[r2SCAN on HSE06 geometries] HfO2 (Pca2_1), (Ta_Hf–Al_Hf) defect complex, charge -1, spin 1/2, about C1 symmetry, nucleus: O with 1 Al at 2.04 Å, 2 Hf at 2.15 to 2.28 Å and 1 Ta at 2.26 Å, 2.26 Å from the atom with the most spin (remark: the electron may be partly the host's own; in a test radical the isotropic part was over 25% off the all-electron value): isotropic ¹⁷O hyperfine constant A_iso = -4.33 MHz, A_dip(¹⁷O) (A∥ = A_iso + 2A_dip) = -3.94 MHz